At the r2SCAN-L level, BaPdF4 [P4/mbm] (element: F) shows an average ¹⁹F NMR chemical shielding of 543 ppm and a spread of ¹⁹F σ_iso over crystallographic sites of 0 ppm.